Simulation summary

[PBEsol on r2SCAN geometries] osmium (Os) [P6_3/mmc], vacancy-assisted aluminum migration, replacing osmium, with an osmium-site vacancy as its partner (remark: the same calculation in r2SCAN missed its lab check on differences between solutes): activation energy of diffusion with equilibrium vacancies = 6.18 eV, activation energy of diffusion at a fixed vacancy concentration = 2.70 eV
[PBEsol on r2SCAN geometries] niobium subnitride (Nb2N) [P-31m], migration of the niobium vacancy, self-diffusion, chemical potentials bounded by the elemental phases or spontaneous vacancy formation, competing compounds not considered (remark: the same calculation in r2SCAN missed its lab check; diffusion in real samples may be far faster): activation energy of diffusion with equilibrium vacancies (Nb-rich) = 6.39 eV, activation energy of diffusion with equilibrium vacancies (N-rich) = 4.78 eV